First-principles data

| Crystal | System | Method | Remark | Result |
|---|---|---|---|---|
| cleavage of a bond to I in SiIN(C(CH3)(NCH3))(CH3)* forming SiN(C(CH3)(NCH3))(CH3)* and I* on δ-Ni2Si(100) with Ni termination (lattice constants b < a < c) | - | RPBE//rev-vdW-DF2 | not checked against measurements; an adsorbate has partly split; the surface itself rearranges | reaction energy for separately adsorbed reactants and products -0.93 eV |
| H-covered Ge(001)-2×1, with its top layer of Si | reaction H* + H* → H2(g) (recombinative desorption) at the two atoms of one dimer (Si-H and Si-H), 2.56 nm² cell | HSE06-D3(BJ)//r²SCAN+rVV10 | not checked against measurements | ΔE to the non-interacting products (reaction energy) 2.12 eV; reaction energy to the adsorbed products, before desorption 2.06 eV; desorption energy E_des (gaseous product) 0.07 eV |
| Ir(CO)4* → Ir(CO)3* + CO* on Ir(111) | - | rev-vdW-DF2 | this method puts whole depositions too far uphill; a ligand is bound by another atom than usual | reaction energy for separately adsorbed reactants and products -0.65 eV |
| the reaction Ti(NH3)I4* → Ti(NH2)I4* + H* on N/Ti-terminated TiN(100) | - | rev-vdW-DF2 | this method puts whole depositions too far uphill | reaction energy for separately adsorbed reactants and products 0.78 eV |
| MoON* decomposition to MoN* + O* over Mo/N-terminated β-Mo2N(001) | - | RPBE//rev-vdW-DF2 | this method puts whole depositions too far uphill | reaction energy for separately adsorbed reactants and products 0.94 eV |
| I abstraction from adsorbed cyclo[CH(SiI2)CHCHCHCH] giving adsorbed cyclo[CH(SiI)CHCHCHCH] and adsorbed I on Ru/Si-terminated CsCl-type RuSi(110) | - | optB88-vdW//rev-vdW-DF2 | not checked against measurements | reaction energy for separately adsorbed reactants and products -0.26 eV |
| Si(111) with a full layer of H, one on each top Si atom | etch step (*Si)SiBr3 → *SiBr + SiBr2(g) (SiBr2 leaving), 1.15 nm² cell | rev-vdW-DF2//r²SCAN+rVV10 | not checked against measurements | reaction energy to the adsorbed products, before desorption 1.18 eV |
| elementary step SiI3OH* + * → SiI2OH* + I* on tetragonal MoSi2(112) with Si termination | - | rev-vdW-DF2 | not checked against measurements | reaction energy for separately adsorbed reactants and products -1.59 eV |